DFT results

With SOGGA, we obtain for InGaSb2 in P-4m2 (+1.8% shear strain between [110] and [001]) a wavenumber of the lowest-lying optical phonon at the Brillouin zone centre (negative if imaginary) of 32.05 cm-1.
Calculations on BaZnTiSe4 in #125 with PBEsol yield a wavenumber of the lowest-lying optical phonon at the Brillouin zone centre (negative if imaginary) of 21.10 cm-1, an average high-frequency dielectric constant of 6.309, a n∞ (orientational average) of 2.512 and a birefringence n∥ − n⊥ relative to the optic axis of 0.104.
With PET-OMAD-S (machine-learned potential), we obtain for Sc6PtAl2 in P-62m (on the lattice of Hf6PtAl2) a wavenumber of the lowest-lying optical phonon at the Brillouin zone centre (negative if imaginary) of 88.04 cm-1.
Calculations on MnPd2In in Fm-3m with r²SCAN yield a wavenumber of the lowest-lying optical phonon at the Brillouin zone centre (negative if imaginary) of 112.8 cm-1.